According to rev-vdW-DF2, Ru(cymene)(chd) adsorbed on Ru(10-15) precovered with 0.6 cymene per nm² (1.69 nm² cell, chd: 1,3-cyclohexadiene, cymene: p-cymene) (remark: this method missed its lab check on clean surfaces; an adsorbate's ring lies on the surface, and has nearly left its metal; it may split as it lands; the search may have missed a lower arrangement of the layer) has an adsorption energy E_ads (negative = bound) of -5.15 eV and a change in adsorbate binding energy from the clean surface (positive = weakened, negative = strengthened) of 0.52 eV.
According to rev-vdW-DF2//r2SCAN+rVV10, Pt(MeCp)Me3 adsorbed on hydroxylated β-Ga2O3(010), with 5.8 terminal OH and 5.8 bridging OH per nm² (undissociated, 0.73 molecules/nm²) (remark: not checked against measurements) has an adsorption energy (negative if bound) of -0.74 eV.
At the r2SCAN+rVV10//rev-vdW-DF2 level, RhCl(CO)2 adsorbed on Rh(211) precovered with 7.5 CH3 per nm² (1.07 nm² cell) (remark: the same calculation in rev-vdW-DF2 missed its lab check on clean surfaces; the layer rearranges into a higher form than its reference, and a lower one may exist; the slab's lower magnetic state isn't used) shows an adsorption energy E_ads (negative = bound) of -2.60 eV.
At the HSE06-D3//r2SCAN+rVV10 level, HNMe2 adsorbed on α-quartz SiO2(0001) with 9.7 F per nm² (undissociated, 0.70 molecules/nm²) (remark: not checked against measurements) shows an adsorption energy (negative if bound) of -0.82 eV.
At the optB88-vdW//rev-vdW-DF2 level, Si3H8 adsorbed on Si-terminated CoSi2(111) precovered with 2.7 Me-amd per nm² (1.49 nm² cell, Me-amd: N,N'-dimethylacetamidinate) (remark: the same calculation in rev-vdW-DF2 missed its lab check on clean surfaces; the layer has a lower arrangement that the search missed) shows an adsorption energy E_ads (negative = bound) of -0.69 eV.
At the optB88-vdW//rev-vdW-DF2 level, (CH3)2NNH2 adsorbed on Mo(110) precovered with 10.7 CO per nm² (1.12 nm² cell) (remark: the same calculation in rev-vdW-DF2 missed its lab check on clean surfaces) shows an adsorption energy E_ads (negative = bound) of -0.88 eV and a change in adsorbate binding energy from the clean surface (positive = weakened, negative = strengthened) of 0.93 eV.
At the r2SCAN+rVV10 level, adsorbed C₂H₄ on the clean p(2×2)-reconstructed Si₀.₅Ge₀.₅(100) surface with buckled dimers (undissociated, 0.82 molecules/nm²) (remark: this method missed its lab check; one random arrangement of the alloy) shows an adsorption energy (negative if bound) of -1.81 eV.
According to rev-vdW-DF2, HCN adsorbed on the silicon-terminated (112) face of tetragonal WSi₂ already carrying 14.5 silicon adatoms per square nanometer (1.24 nm² surface supercell) (remark: this method missed its lab check on clean surfaces; an adsorbed state may be short-lived; the search may have missed a lower arrangement of the layer) has an adsorption energy E_ads (negative = bound) of -1.68 eV.